{"formula": "monoclinic HfWO4", "sg": "P2_1", "case": "+3% shear strain between [100] and [010]", "xc": "PET-OMat-S (machine-learned potential)", "strain energy [meV/atom]": 4.357, "shear stress σ_s [GPa]": 4.074}
{"formula": "orthorhombic MnFeNi2", "sg": "Pmm2", "case": "-3.6% uniaxial strain along [100]", "xc": "MEAM (force field)", "strain energy [meV/atom]": 11.42, "uniaxial tensile stress (negative in compression) [GPa]": -9.285}
{"formula": "trigonal MnFe2", "sg": "P-3m1", "case": "-4.5% biaxial strain in the (0001) plane", "xc": "PET-OMat-S (machine-learned potential)", "strain energy [meV/atom]": 31.38, "average in-plane stress (σ_xx + σ_yy)/2 (tensile > 0) [GPa]": -18.12}
{"formula": "monoclinic SnSi3O8", "sg": "C2/m", "case": "+1.5% shear strain between [100] and [010]", "xc": "rigid-ion Morse (force field)", "strain energy [meV/atom]": 0.847, "shear stress σ_s [GPa]": 1.962}
{"formula": "orthorhombic SiSn", "sg": "Imm2", "case": "-1.2% biaxial strain in the (001) plane", "xc": "LDA", "strain energy [meV/atom]": 2.736, "average in-plane stress (σ_xx + σ_yy)/2 (tensile > 0) [GPa]": -1.440}
{"formula": "tetragonal GeScInSe4", "sg": "I-4m2", "case": "+2% biaxial strain in the (001) plane", "xc": "PET-MAD-S 1.6 (machine-learned potential)", "strain energy [meV/atom]": 8.104, "average in-plane stress (σ_xx + σ_yy)/2 (tensile > 0) [GPa]": 2.552}
{"formula": "rock-salt InN", "sg": "Fm-3m", "case": "+2.4% biaxial strain in the (001) plane, other dimensions held", "xc": "RPBE", "strain energy [meV/atom]": 14.37, "average in-plane stress (σ_xx + σ_yy)/2 (tensile > 0) [GPa]": 6.438}
{"formula": "monoclinic TiNbN2", "sg": "C2/m", "case": "-3% biaxial strain in the (001) plane", "xc": "MACE-MPA-0 (machine-learned potential)", "strain energy [meV/atom]": 27.70, "average in-plane stress (σ_xx + σ_yy)/2 (tensile > 0) [GPa]": -15.44}
{"formula": "hexagonal Ti6ZnSn", "sg": "P-6m2", "case": "+1% biaxial strain in the (11-20) plane, other dimensions held", "xc": "GGA-PBE", "strain energy [meV/atom]": 2.908, "average in-plane stress (σ_xx + σ_yy)/2 (tensile > 0) [GPa]": 2.650}
{"formula": "cubic LiAlH4", "sg": "P-43m", "case": "-0.75% biaxial strain in the (110) plane", "xc": "GGA-PBEsol", "strain energy [meV/atom]": 0.161, "average in-plane stress (σ_xx + σ_yy)/2 (tensile > 0) [GPa]": -0.195}
{"formula": "ilmenite CdSnO3", "sg": "R-3", "case": "+3% biaxial strain in the (10-10) plane", "xc": "GGA-PBEsol", "strain energy [meV/atom]": 13.50, "average in-plane stress (σ_xx + σ_yy)/2 (tensile > 0) [GPa]": 5.532}
{"formula": "R8 Ge", "sg": "R-3", "case": "+2% biaxial strain in the (0001) plane", "xc": "Tersoff (force field)", "strain energy [meV/atom]": 33.51, "average in-plane stress (σ_xx + σ_yy)/2 (tensile > 0) [GPa]": 5.378}
{"formula": "monoclinic Ag2Al2SeS3", "sg": "C2", "case": "-3% biaxial strain in the (001) plane", "xc": "LDA", "remark": "doubtful: it includes the strain energy of another functional's geometry", "strain energy [meV/atom]": 6.712}
{"formula": "hexagonal WMoSe4", "sg": "P-6m2", "case": "+2.4% biaxial strain in the (0001) plane, other dimensions held", "xc": "PET-MAD-S 1.6+D3(BJ) (machine-learned potential)", "strain energy [meV/atom]": 14.82, "average in-plane stress (σ_xx + σ_yy)/2 (tensile > 0) [GPa]": 4.588}
{"formula": "tetragonal Ag5FCl4", "sg": "I4/mmm", "case": "+3% biaxial strain in the (100) plane", "xc": "GGA-PBEsol", "strain energy [meV/atom]": 5.287, "average in-plane stress (σ_xx + σ_yy)/2 (tensile > 0) [GPa]": 1.435}
{"formula": "orthorhombic Pb2SnTiO6", "sg": "Amm2", "case": "+1% biaxial strain in the (001) plane", "xc": "PET-OMAD-S (machine-learned potential)", "strain energy [meV/atom]": 1.662, "average in-plane stress (σ_xx + σ_yy)/2 (tensile > 0) [GPa]": 2.025}
{"formula": "trigonal Cd3HgS4", "sg": "P3m1", "case": "+2% uniaxial strain along [11-20], other dimensions held", "xc": "MACE-MPA-0+D3(BJ) (machine-learned potential)", "strain energy [meV/atom]": 2.252, "uniaxial tensile stress (negative in compression) [GPa]": 1.406}
{"formula": "AlN", "case": "-0.75% uniaxial strain along [11-20]", "xc": "GGA-PBEsol", "strain energy [meV/atom]": 0.611, "uniaxial tensile stress (negative in compression) [GPa]": -2.426}
{"formula": "cubic Mg2CeLa", "sg": "Fm-3m", "case": "-1% biaxial strain in the (001) plane", "xc": "PET-OMat-S (machine-learned potential)", "strain energy [meV/atom]": 0.471, "average in-plane stress (σ_xx + σ_yy)/2 (tensile > 0) [GPa]": -0.251}
{"formula": "trigonal AlGa3N2P2", "sg": "P3m1", "case": "+1.6% biaxial strain in the (0001) plane", "xc": "LDA", "remark": "doubtful: it includes the strain energy of another functional's geometry", "strain energy [meV/atom]": 10.97}
{"formula": "orthorhombic Nb2WMoSe8", "sg": "Imm2", "case": "+3% biaxial strain in the (010) plane", "xc": "PBE+D3(BJ)", "strain energy [meV/atom]": 21.83, "average in-plane stress (σ_xx + σ_yy)/2 (tensile > 0) [GPa]": 5.584}
{"formula": "B2 LuIr", "sg": "Pm-3m", "case": "+1% biaxial strain in the (001) plane, other dimensions held", "xc": "r²SCAN", "strain energy [meV/atom]": 3.627, "average in-plane stress (σ_xx + σ_yy)/2 (tensile > 0) [GPa]": 3.742}
{"formula": "AuBr", "case": "freestanding sheet, +2% biaxial strain in its plane", "xc": "GGA-PBEsol", "strain energy [meV/atom]": 2.349, "mean in-plane stress (σ_xx + σ_yy)/2 (negative in compression) [N/m]": 0.437}
{"formula": "orthorhombic FeCoPdNi", "sg": "Pmmm", "case": "+3% biaxial strain in the (100) plane, other dimensions held", "xc": "EAM (force field)", "strain energy [meV/atom]": 21.45, "average in-plane stress (σ_xx + σ_yy)/2 (tensile > 0) [GPa]": 8.805}
{"formula": "tetragonal Zn2SiO4", "sg": "I-42d", "case": "+0.75% biaxial strain in the (001) plane", "xc": "rigid-ion Morse (force field)", "strain energy [meV/atom]": 0.400, "average in-plane stress (σ_xx + σ_yy)/2 (tensile > 0) [GPa]": 0.789}
{"formula": "Mg4Zn3O7", "sg": "R3m", "case": "-0.5% biaxial strain in the (0001) plane", "xc": "GGA-PBEsol", "strain energy [meV/atom]": 0.631, "average in-plane stress (σ_xx + σ_yy)/2 (tensile > 0) [GPa]": -1.844}
{"formula": "monoclinic GeSiO4", "sg": "C2", "case": "+2.4% biaxial strain in the (001) plane, other dimensions held", "xc": "rigid-ion Morse (force field)", "strain energy [meV/atom]": 8.972, "average in-plane stress (σ_xx + σ_yy)/2 (tensile > 0) [GPa]": 3.334}
{"formula": "trigonal ZrSn4S10", "sg": "P-3m1", "case": "+0.8% biaxial strain in the (0001) plane", "xc": "vdW-DF", "strain energy [meV/atom]": 1.222, "average in-plane stress (σ_xx + σ_yy)/2 (tensile > 0) [GPa]": 0.936}
{"formula": "YRh3C", "sg": "Pm-3m", "case": "+3% uniaxial strain along [111], other dimensions held", "xc": "GGA-PBE", "strain energy [meV/atom]": 11.71, "uniaxial tensile stress (negative in compression) [GPa]": 8.344}
{"formula": "SnS", "sg": "Pnma", "case": "-2% uniaxial strain along [001]", "xc": "SevenNet-l3i5 (machine-learned potential)", "strain energy [meV/atom]": 0.495, "uniaxial tensile stress (negative in compression) [GPa]": -0.318}
{"formula": "Co3PtNi4Si4", "sg": "Pm", "case": "+2.4% shear strain between [010] and [100]", "xc": "SevenNet-0 (machine-learned potential)", "strain energy [meV/atom]": 1.333, "shear stress σ_s [GPa]": 1.557}
{"formula": "monoclinic Pb3ZrTi2O9", "sg": "Pm", "case": "+0.8% uniaxial strain along [001]", "xc": "GGA-PBEsol", "strain energy [meV/atom]": 0.363, "uniaxial tensile stress (negative in compression) [GPa]": 1.147}